Within optB88-vdW//r2SCAN+rVV10, the reaction [C6H5O]* + MoCl5 → Cl* + [C6H5O]MoCl4 at a full inhibitor layer of phenol (bound by phenol → C6H5O* + ½ H2; 5.6 per nm²), less one molecule per cell, on bare TiN(100) (1.78 nm² cell) (remark: not checked against measurements; from a constrained structure, not a true saddle; the top may be a constrained point on the way into the layer) is found to have a ΔE$_{TS}$ (vs. separated reactants) of 0.20 eV.

The reaction Ru(EtCp)* + H2 → RuH* + EtCpH on methylated amorphous SiO2 (a model of SiOCH), with 2.8 Si-CH3 and 1.4 OH per nm², carrying the product of O-H* + Ru(EtCp)(NC4H4) → O-Ru(EtCp)* + pyrrole (1.45 nm² supercell) was studied in rev-vdW-DF2//r2SCAN+rVV10 (remark: not checked against measurements; from a constrained structure, not a true saddle; one patch of a glass that a learned potential made; the reference surface relaxed to a lower form; the slab may have a lower form), where its ΔE$_{TS}$ (vs. separated reactants) equals 0.57 eV.

Within optB88-vdW//r2SCAN+rVV10, the reaction CoCp(CO)2 → Co(CO)2* + C5H5* (CoCp(CO)2 = dicarbonyl(cyclopentadienyl)cobalt) at a full inhibitor layer of aniline (bound by aniline → C6H6N* + ½ H2; 5.4 per nm²), less one molecule per cell, on bare (111) face of copper (1.48 nm² supercell) (remark: not checked against measurements; from a constrained structure, not a true saddle; the inhibitors move aside, over an unknown barrier) is found to have a ΔE$_{TS}$ (vs. separated reactants) of 2.80 eV, a surface reaction barrier starting from the adsorbed state of 3.39 eV and an increase in TS energy caused by the inhibitor, relative to the uninhibited surface, each at its best site of 3.19 eV.

Within r2SCAN+rVV10, the reaction [C5H4N]H* + Ru(EtCp)2 → [C5H4N]Ru(EtCp)* + EtCpH (Ru(EtCp)2 = bis(ethylcyclopentadienyl)ruthenium) at a full inhibitor layer of pyridine (bound by pyridine → C5H4N* + H*; 2.0 per nm²), less one molecule per cell, on native oxide of molybdenum, modeled as amorphous MoO$_3$ with 4.1 OH per nm² (1.46 nm² supercell) (remark: not checked against measurements; a structure isn't fully relaxed; from a constrained structure, not a true saddle; one patch of a glass that a learned potential made) is found to have a ΔE$_{TS}$ (vs. separated reactants) of 2.16 eV and a surface reaction barrier starting from the adsorbed state of 3.14 eV.

Within r2SCAN+rVV10, the reaction Hf(NMe2)4 → Hf(NMe2)3* + NMe2* (Hf(NMe2)4 = tetrakis(dimethylamido)hafnium) at a full inhibitor layer of (dimethylamino)dimethyl(octyl)silane (bound by SiMe2(nOct)(NMe2) → SiC11H26N* + CH3*; 1.3 per nm²) on bare W(110) (1.48 nm² cell) (remark: not checked against measurements; an unconfirmed saddle; the inhibitors move aside, over an unknown barrier) is found to have a ΔE$_{TS}$ (vs. separated reactants) of 1.21 eV, a surface reaction barrier starting from the adsorbed state of 1.97 eV and an increase in TS energy caused by the inhibitor, relative to the uninhibited surface, each at its best site of 4.80 eV.

Within HSE06-D3(BJ)//r2SCAN+rVV10, the reaction O-H* + MoO2Cl2 → O-MoO2Cl* + HCl at a full inhibitor layer of aniline (bound by aniline + OH* → C6H6N* + H2O; 3.6 per nm²) on native oxide of Co metal (wurtzite CoO(0001) model, 5.7 bridging OH groups per nm²) (1.40 nm² supercell) (remark: not checked against measurements) is found to have a ΔE$_{TS}$ (vs. separated reactants) of -1.17 eV, a surface reaction barrier starting from the adsorbed state of 0.76 eV, an increase in TS energy caused by the inhibitor, relative to the uninhibited surface, each at its best site of 0.35 eV, a reaction energy with the products still adsorbed, referenced to the separated reactants of -1.69 eV and a reaction energy between isolated reactants and isolated products of -1.23 eV.

Within ωB97M-V//r2SCAN+rVV10, the reaction Ru(tmm)(CO)3 → Ru(tmm)(CO)2* + CO (Ru(tmm)(CO)3 = tricarbonyl(trimethylenemethane)ruthenium) at a full inhibitor layer of butanethiol (bound by BuSH → C4H9S* + H*; 0.8 per nm²) on bare a-HfO$_2$ (1.19 nm² supercell) (remark: not checked against measurements; from a constrained structure, not a true saddle; one patch of a glass that a learned potential made) is found to have a ΔE$_{TS}$ (vs. separated reactants) of 0.94 eV, a surface reaction barrier starting from the adsorbed state of 2.12 eV and an increase in TS energy caused by the inhibitor, relative to the uninhibited surface, each at its best site of 0.79 eV.

Within HSE06-D3(BJ)//r2SCAN+rVV10, the reaction [C4H9S]* + Ru(tmm)(CO)3 → [C4H9S]Ru(tmm)(CO)2* + CO (Ru(tmm)(CO)3 = tricarbonyl(trimethylenemethane)ruthenium) at a full inhibitor layer of butanethiol (bound by BuSH + OH* → C4H9S* + H2O; 5.8 per nm²) on hexagonal La$_2$O$_3$(0001) surface with a hydroxyl density of 10.0 OH/nm² (1.20 nm² supercell) (remark: not checked against measurements; from a constrained structure, not a true saddle; the slab has a lower form; the surface has many forms, and lower ones may exist) is found to have a ΔE$_{TS}$ (vs. separated reactants) of 6.03 eV and a surface reaction barrier starting from the adsorbed state of 6.36 eV.

The reaction CoCp(CO)2 → Co(C5H5)(CO)* + CO* (CoCp(CO)2 = dicarbonyl(cyclopentadienyl)cobalt) at a full inhibitor layer of (dimethylamino)trimethylsilane (bound by SiMe3(NMe2) → SiC5H14N* + ½ H2; 2.0 per nm²) on bare (0001) face of cobalt (1.47 nm² supercell) was studied in rev-vdW-DF2//r2SCAN+rVV10 (remark: not checked against measurements; from a constrained structure, not a true saddle), where its ΔE$_{TS}$ (vs. separated reactants) equals -1.18 eV, its surface reaction barrier starting from the adsorbed state equals 0.39 eV and its increase in TS energy caused by the inhibitor, relative to the uninhibited surface, each at its best site equals 1.21 eV.

The reaction [C4H9S]* + Ru(EtCp)2 → EtCp* + [C4H9S]Ru(EtCp) (Ru(EtCp)2 = bis(ethylcyclopentadienyl)ruthenium) at a full inhibitor layer of butanethiol (bound by BuSH → C4H9S* + ½ H2; 6.5 per nm²), less one molecule per cell, on bare NiAl(110) (0.92 nm² cell) was studied in r2SCAN+rVV10 (remark: not checked against measurements; a lower path may exist; an inhibitor lifts off the surface, over an unknown barrier; from a constrained structure, not a true saddle; the reference layer relaxed to a lower form), where its ΔE$_{TS}$ (vs. separated reactants) equals 5.68 eV and its surface reaction barrier starting from the adsorbed state equals 6.43 eV.

Within rev-vdW-DF2//r2SCAN+rVV10, the reaction Ru(dmbd)(CO)3 → RuC9H10O3* (in which the surface's O-H bond parts; Ru(dmbd)(CO)3 = tricarbonyl(2,3-dimethylbutadiene)ruthenium) on ZnO(0001) (wurtzite, hydroxylated, bridging OH 5.6/nm²) (1.08 nm² supercell) (remark: r2SCAN+rVV10 missed its lab check on barriers; the polar slab has an unscreened field) is found to have a ΔE$_{TS}$ (vs. separated reactants) of -0.05 eV.

The reaction O-[C4H12NSi]* + HfCl4 → O-HfCl3* + [C4H12NSi]Cl at a full inhibitor layer of bis(dimethylamino)dimethylsilane (bound by SiMe2(NMe2)2 + H* → SiC4H12N* + C2H7N; 1.4 per nm²), less one molecule per cell, on OH-covered Cu$_2$O(100) (5.6 bridging OH per nm²), a model for native Cu oxide (1.43 nm² supercell) was studied in HSE06-D3(BJ)//r2SCAN+rVV10 (remark: not checked against measurements), where its ΔE$_{TS}$ (vs. separated reactants) equals 0.18 eV, its surface reaction barrier starting from the adsorbed state equals 2.19 eV, its reaction energy with the products still adsorbed, referenced to the separated reactants equals -0.97 eV and its reaction energy between isolated reactants and isolated products equals -0.32 eV.

The reaction [C4H9S]* + Hf(MeCp)2Me2 → Me* + [C4H9S]Hf(MeCp)2Me (Hf(MeCp)2Me2 = dimethylbis(methylcyclopentadienyl)hafnium) at a full inhibitor layer of butanethiol (bound by BuSH → C4H9S* + ½ H2; 5.7 per nm²) on bare (0001) face of ruthenium (1.57 nm² supercell) was studied in r2SCAN+rVV10 (remark: not checked against measurements; a structure isn't fully relaxed; an inhibitor lifts off the surface, over an unknown barrier; from a constrained structure, not a true saddle), where its ΔE$_{TS}$ (vs. separated reactants) equals 3.38 eV and its surface reaction barrier starting from the adsorbed state equals 3.97 eV.

The reaction [C6H6N]H* + Ru(EtCp)2 → [C6H6N]Ru(EtCp)* + EtCpH (Ru(EtCp)2 = bis(ethylcyclopentadienyl)ruthenium) at a full inhibitor layer of aniline (bound by aniline → aniline*; 0.9 per nm²) on a-Al$_2$O$_3$ with 7.2 F/nm² (1.11 nm² supercell) was studied in optB88-vdW//r2SCAN+rVV10 (remark: not checked against measurements; an unconfirmed saddle; one patch of a glass that a learned potential made; the slab has a lower form), where its ΔE$_{TS}$ (vs. separated reactants) equals 0.75 eV and its surface reaction barrier starting from the adsorbed state equals 1.88 eV.

Within optB88-vdW//r2SCAN+rVV10, the reaction CoCp2 → Co(C5H5)* + C5H5* (CoCp2 = bis(cyclopentadienyl)cobalt) on bare Mo(110) (1.12 nm² cell) (remark: r2SCAN+rVV10 missed its lab check on barriers; from a constrained structure, not a true saddle) is found to have a ΔE$_{TS}$ (vs. separated reactants) of -2.88 eV.

Within RPBE//r2SCAN+rVV10, the reaction RuO4 → RuO3* + O* on bare (111) face of rhodium (0.99 nm² supercell) (remark: r2SCAN+rVV10 missed its lab check on barriers; a higher saddle may lie on the way; a lower path may exist; its electronic state is in doubt; r2SCAN+rVV10's magnetism here may be an artefact) is found to have a ΔE$_{TS}$ (vs. separated reactants) of -0.97 eV.

Within r2SCAN+rVV10, the reaction HfCl4 → HfCl3* + Cl* at a full inhibitor layer of (dimethylamino)trimethylsilane (bound by SiMe3(NMe2) → SiC5H14N* + ½ H2; 1.9 per nm²), less one molecule per cell, on bare (111) face of iridium (1.59 nm² supercell) (remark: not checked against measurements) is found to have a ΔE$_{TS}$ (vs. separated reactants) of -2.08 eV, a surface reaction barrier starting from the adsorbed state of 0.49 eV, an increase in TS energy caused by the inhibitor, relative to the uninhibited surface, each at its best site of -0.30 eV and a reaction energy with the products still adsorbed, referenced to the separated reactants of -2.26 eV.

The reaction Ru(EtCp)2 → C14H17Ru* + H* (by C-H scission; Ru(EtCp)2 = bis(ethylcyclopentadienyl)ruthenium) on bare NiSi(010), in the setting Pnma, whose b is the shortest axis (1.13 nm² cell) was studied in r2SCAN+rVV10 (remark: this method missed its lab check on barriers; a higher saddle may lie on the way; crowded by its periodic images; the slab has a lower form), where its ΔE$_{TS}$ (vs. separated reactants) equals -1.34 eV.

Within r2SCAN+rVV10, the reaction Ru(EtCp)(dmpd) → C14H19Ru* + H* (by C-H scission; Ru(EtCp)(dmpd) = (2,4-dimethylpentadienyl)(ethylcyclopentadienyl)ruthenium) on bare (111) face of platinum (1.07 nm² supercell) (remark: this method missed its lab check on barriers; a higher saddle may lie on the way; crowded by its periodic images; its electronic state is in doubt) is found to have a ΔE$_{TS}$ (vs. separated reactants) of -2.34 eV.